Computed values

SnPb₄Te₅ in C2/m, no. 12, +1% biaxial strain in the (100) plane
functional: PBEsol
volume: 33 Å³/atom